Calculated properties

Q: What does LAK on r2SCAN geometries give for an O atom (bonded to 4 In; 3.13 Å from the defect) at interstitial H (charge -1; as H on metal; nearest metals In at 1.8 Å, In at 1.9 Å, In at 2.9 Å, In at 3.2 Å and In at 3.3 Å) in amorphous In-Ga oxide (In:Ga = 3:1) (remark: such values missed their lab check; a learned potential made the glass; usually not the lowest form at this charge)?
A: The C_Q(¹⁷O) is 2.90 MHz.

Task: estimate the ωB97X-D3(BJ) result for gaseous LaCl2(NEt2)⁻ (doublet, anion of: dichloro(diethylamido)lanthanum).
Answer: lanthanum–chlorine distance (centre to ligand) 2.691 Å, internuclear separation R(La–N) 2.299 Å, bond angle ∠(Cl–La–Cl) 116 deg, narrowest Cl–La–N angle 107 deg and maximum bond angle θ(Cl-La-N) 113 deg

Task: estimate the HSE06 ΔSCF on r2SCAN geometries result for a Zn atom (neighbours O at 1.89, 2.04, 2.07, 2.11 and 2.37 Å; nearest metal Zn at 2.93 Å; 2.5 Å from the defect) at interstitial H (charge +1; as a hydroxyl; nearest metals In at 2.5 Å, Zn at 2.5 Å, Zn at 2.5 Å, Ga at 2.8 Å and Zn at 3.1 Å) in amorphous form of InGaZnO4 (remark: not checked against measurements; a learned potential made the glass; without the cell's charged background, about 0.2 eV higher per unit of positive charge).
Answer: Zn 2p core-level binding energy shift relative to the Zn average in the defect-free film 0.21 eV

Q: What does DD-PBE0 on HSE06 geometries give for Au on Si's site next to interstitial Fe in diamond cubic Si [Fd-3m] (charge -1, spin 2, about Cs symmetry, nucleus: Si with 3 Si at 2.34 to 2.39 Å, 1 Au at 2.44 Å and 1 Fe at 2.63 Å, 2.63 Å from the atom with the most spin, mean of 2 alike) (remark: the ground state is unsure; the isotropic part lacks core polarization)?
A: The isotropic hyperfine constant a(²⁹Si) is -18.0 MHz and the anisotropic ²⁹Si hyperfine constant b (A∥ = a + 2b) is -4.46 MHz.

Task: estimate the PBEsol on r2SCAN geometries result for dissolved Rh in Re [P63/mmc] (remark: the same calculation in r2SCAN missed its lab check on differences between solutes).
Answer: activation energy for vacancy-mediated diffusion at equilibrium, referenced to the most stable site 5.60 eV

Task: estimate the LAK on r2SCAN geometries result for an In atom (neighbours O at 2.09, 2.10, 2.18, 2.21, 2.26 and 2.51 Å; nearest metal Zn at 2.96 Å; 6.87 Å from the defect) at an O vacancy holding one H (charge 0; as H on metal; the missing O was bonded to 3 In and 1 Ga; nearest metals Ga at 1.8 Å, In at 2.3 Å, In at 2.5 Å, In at 2.8 Å and In at 3.5 Å) in amorphous oxide with a metal composition of In:Ga:Zn = 10:1:1 (remark: not checked against measurements; a learned potential made the glass; it may ionize in a larger cell; the isotropic part lacks core polarization; this form is never the stable one in HSE06).
Answer: ¹¹⁵In isotropic hyperfine coupling constant 134 MHz, ¹¹⁵In A-tensor principal value (smallest by absolute value) 129 MHz, middle eigenvalue of the In-115 hyperfine matrix (ordered by magnitude) 130 MHz and largest-magnitude principal value of the ¹¹⁵In hyperfine tensor 143 MHz

Task: estimate the rev-vdW-DF2 result for the TiN(100) surface with one N atom 2.1 Å below it replaced by Cu (remark: this method missed its lab check on pure metals).
Answer: substitution energy E_sub, Cu on N site, μ_Cu = μ(bulk Cu), μ_N = μ(NH3, gas) − 3/2 μ(H2) 5.56 eV

Q: What does PBEsol ΔSCF on r2SCAN+rVV10 geometries give for a surface Al atom (bonded to 5 O, and to N of the adsorbate; 1.6 Å below the adsorbate-free surface's top heavy atom) beside intact adsorbed pyridine on hydroxylated α-Al2O3(1-102), with 4.1 terminal OH and 4.1 bridging OH per nm² (coverage 0.82 per nm²)?
A: The ΔBE(Al 2p3/2) vs. the substrate peak is 0.11 eV.